## BaTiF6(11-20) slab (space group R-3m, no. 166), film thickness 11.1 Å
vdW-DF-cx results
ionization potential: 8.81 eV